{"compound": "Zr2Pd9Bi", "space_group": "P4/mmm, #123", "method": "r2SCAN meta-GGA", "Zr–Pd nearest-neighbor distance [Å]": 2.79, "first-neighbor distance r(Pd–Pd) [Å]": 2.80, "Pd–Bi nearest-neighbor distance [Å]": 2.84}
{"compound": "CsNa2Cl3·2H2O", "space_group": "C2/c", "method": "r2SCAN meta-GGA", "incompressibility [GPa]": 21}
{"compound": "Cu6Zn5In", "space_group": "Cmmm, #65", "method": "r2SCAN meta-GGA", "3d-projected electron count per Cu site in the occupied bands": 9.8, "centre of gravity of the occupied Cu 3d states with respect to the Fermi energy [eV]": -3.48, "3d-projected electron count per Zn site in the occupied bands": 10, "centre of gravity of the occupied Zn 3d states with respect to the Fermi energy [eV]": -7.79, "5s-projected electron count per In site in the occupied bands": 1.4, "centre of gravity of the occupied In 5s states with respect to the Fermi energy [eV]": -6.75}
{"compound": "CrAu3", "space_group": "I4/mmm", "method": "r2SCAN meta-GGA", "chromium 3d density of states at the Fermi energy per eV per chromium atom": 0.20, "gold 5d density of states at the Fermi energy per eV per gold atom": 0.043}
{"compound": "PbGeTe2", "space_group": "R-3m, #166", "method": "HSE06 hybrid DFT", "calculated band gap Eg [eV]": 0.9}
{"compound": "LaYIn6", "space_group": "P4/mmm", "method": "r2SCAN meta-GGA", "(ρλ)_max (worst transport axis) [×10⁻¹⁶ Ω m²]": 13.0}
{"compound": "C16H19I3N2", "space_group": "C2/m, #12", "method": "r2SCAN+rVV10", "convex hull distance ΔE_hull [meV atom⁻¹]": 175, "E_coh per atom [eV/atom]": 4.61, "calculated density [g cm⁻³]": 2.24, "energy of formation including the spin-orbit interaction [eV/atom]": -0.063}
{"compound": "La3Ir2Sn7", "space_group": "Cmmm, #65", "method": "r2SCAN meta-GGA", "total DOS at the Fermi energy calculated with SOC [per eV per atom]": 0.47}
{"compound": "MgCoTeO6", "space_group": "P-31c, #163", "method": "r2SCAN+U", "B/G": 1.83, "speed of sound (longitudinal) [km s⁻¹]": 6.68, "speed of sound (transverse waves) [km s⁻¹]": 3.75, "Debye velocity [km s⁻¹]": 4.18, "characteristic Debye temperature Θ [K]": 567, "minimum lattice thermal conductivity [W/m-K]": 1.6}
{"compound": "Ba2MgFeO6", "space_group": "Fm-3m, #225", "method": "r2SCAN+U", "highest zero-field quadrupole resonance frequency of the O nuclei [MHz]": 1.61}
{"compound": "Pt5Si", "space_group": "C2/m, #12", "method": "r2SCAN meta-GGA", "formation energy per atom [eV/atom]": -0.3}
{"compound": "Sc3Cu4Ga2", "space_group": "C2/m, #12", "method": "r2SCAN meta-GGA", "reflectivity at 450 nm [%]": 39, "reflectivity at 550 nm [%]": 50, "reflectivity at 633 nm [%]": 61, "reflectivity at 650 nm [%]": 62}